Calculated properties

Compound	Symmetry	Case	Method	Result
Cs3TaSe3Te	Cmc21	on the lattice of Rb3TaSe3Te	HSE12s	calculated E<sub>g</sub>^dir 2.787 eV
Rb2KCu3P2	R-3m	-	HSE06 hybrid DFT	ΔE<sub>f</sub> -0.37 eV/atom